{"compound": "hydrogenated a-SiCN containing 21 atom % H (Si46N32C26H28 supercell)", "system": "one NH3 molecule, at one cell's lowest site, centred 0.46 Å from the nearest atom of the undisturbed glass, closest contact H to N 1.43 Å", "method": "r2SCAN on r2SCAN+rVV10 geometries", "remark": "not checked against measurements; the glass is a bond-switching model; bonds of the glass change; for the intact gas, which may also react with the glass; counted from a lower form of the glass", "solution energy (from the free gas, negative if bound) [eV]": -0.61}